Calculated properties

| Compound | System | Method | Remark | Result |
|---|---|---|---|---|
| non-crystalline InGaZnO4 | O atom (bonded to 1 In, 2 Ga and 1 Zn; 2.57 Å from the defect) at interstitial H (charge -1; as H on metal; nearest metals Zn at 1.6 Å, Zn at 1.7 Å, Ga at 2.5 Å, Ga at 2.8 Å and In at 3.5 Å) | LAK on r2SCAN geometries | such values missed their lab check; a learned potential made the glass; usually not the lowest form at this charge; includes a lasting rearrangement of the glass | oxygen-17 quadrupolar coupling C_Q 2.52 MHz |
| amorphous SiO2 with 4.1 OH per nm² | band of the antisymmetric C-H stretch of CH2 bonded to C and N (2 modes per cell) at the reacting site before the step O-H* + O-Hf(NEtMe)3* → (O)2Hf(NEtMe)2* + HNEtMe (earlier: Hf(NEtMe)4 binds at O-H and loses NEtMe as HNEtMe), 1.5 nm² cell | rev-vdW-DF2 | one small patch, and a learned potential made the glass | d_avg of the bonds involved in the stretching mode 1.111 Å |